crystal, space group, case, theory, remark, result
rhombohedral Hf2RuAl3, No. 166, -, r2SCAN, -, D(E) averaged from about 0.4 eV below to about 0.4 eV above E_F 0.698 states/eV per atom
tetragonal CuSbAs2, No. 122, "Bi on the Sb site (Bi_Sb), 1 of 8 replaced", r2SCAN, -, D(E) averaged from about 0.4 eV below to about 0.4 eV above E_F 0.208 states/eV per atom
tetragonal Ni6Zn2C, No. 123, "B on the C site (B_C), 1 of 4 replaced", BEEF-vdW, -, D(E) averaged from about 0.4 eV below to about 0.4 eV above E_F 0.662 states/eV per atom
rock-salt YP, No. 225, "neutral Y self-interstitial (Y_i), simulation box of 32 atoms", r2SCAN, -, D(E) averaged from about 0.4 eV below to about 0.4 eV above E_F 0.217 states/eV per atom
tetragonal Mg5IrPd4, No. 123, "Pt on the Ir site (Pt_Ir), 1 of 4 replaced", r2SCAN, -, D(E) averaged from about 0.4 eV below to about 0.4 eV above E_F 0.271 states/eV per atom
MoMnGaC, P-3m1, "Sn substituting for Ga, 1 in 8", r2SCAN, -, D(E) averaged from about 0.4 eV below to about 0.4 eV above E_F 0.437 states/eV per atom; spin polarization near the Fermi level -21.13 %; total magnetization of the cell 18.63 Bohr magnetons; largest local magnetic moment (spin contribution) 2.577 Bohr magnetons
trigonal BaSi2, P-3m1, -, r2SCAN, -, D(E) averaged from about 0.4 eV below to about 0.4 eV above E_F 0.276 states/eV per atom; Hill shear modulus 41.70 GPa; Hill Young's modulus E_H 99.66 GPa; elastic stiffness coefficient c11 122.4 GPa; elastic stiffness coefficient c12 31.65 GPa; elastic stiffness coefficient c13 26.90 GPa
monoclinic Ca3MgPd8, No. 8, "neutral Mg-on-Pd antisite defect (Mg_Pd) (site 3 of 4), simulation box of 36 atoms", HISS, -, D(E) averaged from about 0.4 eV below to about 0.4 eV above E_F 0.277 states/eV per atom
FeSn2, I4/mcm, "Ti substituting for Fe, 12.5% Ti", vdW-DF2, not the ground state, D(E) averaged from about 0.4 eV below to about 0.4 eV above E_F 0.610 states/eV per atom; spin polarization near the Fermi level -22.72 %; total magnetization of the cell 10.8 Bohr magnetons; largest local magnetic moment (spin contribution) 1.933 Bohr magnetons
triclinic Ag3As2O8, No. 2, -, PBEsol, -, D(E) averaged from about 0.4 eV below to about 0.4 eV above E_F 0.325 states/eV per atom
trigonal NiCuAl4, No. 164, "neutral vacant Cu site (Va_Cu), simulation box of 24 atoms", LDA, -, D(E) averaged from about 0.4 eV below to about 0.4 eV above E_F 0.402 states/eV per atom
TiMo3Se2Te6, P3m1, "neutral Mo vacancy (site 3 of 3), 36-atom cell", rVV10, -, D(E) averaged from about 0.4 eV below to about 0.4 eV above E_F 0.520 states/eV per atom
orthorhombic Hf3Ir3Co3Al2In, No. 44, -, r2SCAN, -, D(E) averaged from about 0.4 eV below to about 0.4 eV above E_F 0.269 states/eV per atom; spin polarization near the Fermi level 83.62 %; Hill shear modulus 87.45 GPa; Hill Young's modulus E_H 227.6 GPa; largest local magnetic moment (spin contribution) 1.319 Bohr magnetons; mixing energy relative to HfIrCoAl and HfIrCoIn in the F-43m structure 3.309 meV atom⁻¹
RhPtNiGa, F-43m, "Ru substituting for Pt, 1 in 8", PBEsol, -, D(E) averaged from about 0.4 eV below to about 0.4 eV above E_F 1.112 states/eV per atom; spin polarization near the Fermi level -38.56 %; total magnetization of the cell 8.82 Bohr magnetons; largest local magnetic moment (spin contribution) 0.835 Bohr magnetons
tetragonal W5GeSi9, No. 107, "Ti on the W site (Ti_W) (site 3 of 5), 10% Ti substitution", PBEsol, -, D(E) averaged from about 0.4 eV below to about 0.4 eV above E_F 0.205 states/eV per atom
hexagonal SrPtGa, No. 187, -, AM05, -, D(E) averaged from about 0.4 eV below to about 0.4 eV above E_F 0.625 states/eV per atom
MgTiFe4, F-43m, -, r2SCAN+rVV10, doubtful, D(E) averaged from about 0.4 eV below to about 0.4 eV above E_F 0.808 states/eV per atom; spin polarization near the Fermi level -44.58 %; largest local magnetic moment (spin contribution) 2.474 Bohr magnetons
monoclinic TaNbMoP3, No. 8, "neutral vacant Mo site (Va_Mo), simulation box of 36 atoms", r2SCAN, -, D(E) averaged from about 0.4 eV below to about 0.4 eV above E_F 0.340 states/eV per atom
trigonal PtNiCu2Al6, No. 156, "In on the Al site (In_Al) (site 6 of 6), 1 of 24 replaced", r2SCAN, -, D(E) averaged from about 0.4 eV below to about 0.4 eV above E_F 0.185 states/eV per atom
HfAgZn, P-62m, -, PBEsol, -, D(E) averaged from about 0.4 eV below to about 0.4 eV above E_F 0.533 states/eV per atom
tetragonal Sr2CaCu2, No. 127, "Cd on the Ca site (Cd_Ca), 1 of 6 replaced", HSE06, -, D(E) averaged from about 0.4 eV below to about 0.4 eV above E_F 0.544 states/eV per atom
tetragonal Hf2GaBi3, No. 115, "neutral vacant Bi site (Va_Bi) (5-fold site), simulation box of 24 atoms", PBEsol, -, D(E) averaged from about 0.4 eV below to about 0.4 eV above E_F 0.502 states/eV per atom
MnCoSn4, C2/m, "Fe substituting for Co, 1 in 4", r2SCAN, doubtful, D(E) averaged from about 0.4 eV below to about 0.4 eV above E_F 0.408 states/eV per atom; spin polarization near the Fermi level -2.73 %; total magnetization of the cell 0.303 Bohr magnetons; largest local magnetic moment (spin contribution) 3.936 Bohr magnetons
cubic Y4Si3, No. 220, -, BEEF-vdW, "doubtful: the average over energy may be far from the value at the Fermi level itself, and can even change the other way", D(E) averaged from about 0.4 eV below to about 0.4 eV above E_F 0.442 states/eV per atom
monoclinic Au4GeBi2, No. 11, -, PBEsol, -, D(E) averaged from about 0.4 eV below to about 0.4 eV above E_F 0.398 states/eV per atom
tetragonal V3Mo5, No. 123, -, r2SCAN-L, -, D(E) averaged from about 0.4 eV below to about 0.4 eV above E_F 0.636 states/eV per atom
B20 PtAl, -, "Pd on the Al site (Pd_Al), 1 of 16 replaced", PBEsol, -, D(E) averaged from about 0.4 eV below to about 0.4 eV above E_F 0.330 states/eV per atom
tetragonal ZrTiPd2Cu2Al2, No. 115, "Sc on the Ti site (Sc_Ti), 1 of 4 replaced", HSE06, -, D(E) averaged from about 0.4 eV below to about 0.4 eV above E_F 0.356 states/eV per atom
Rh2Al5, P63/mmc, "Ga substituting for Al (next to 6 Al and 6 Rh), 1 in 20", mBEEF, -, D(E) averaged from about 0.4 eV below to about 0.4 eV above E_F 0.172 states/eV per atom
alpha-Ti, P63/mmc, "Cr substituting for Ti, 1 in 36", PBEsol, -, D(E) averaged from about 0.4 eV below to about 0.4 eV above E_F 1.316 states/eV per atom; spin polarization near the Fermi level 3.57 %; total magnetization of the cell 2.752 Bohr magnetons; largest local magnetic moment (spin contribution) 2.299 Bohr magnetons
cubic Ta6AlGe, No. 200, "As on the Ge site (As_Ge), 1 of 4 replaced", r2SCAN, -, D(E) averaged from about 0.4 eV below to about 0.4 eV above E_F 0.971 states/eV per atom
monoclinic NbW3Se6Te2, No. 6, -, r2SCAN+rVV10, -, D(E) averaged from about 0.4 eV below to about 0.4 eV above E_F 0.272 states/eV per atom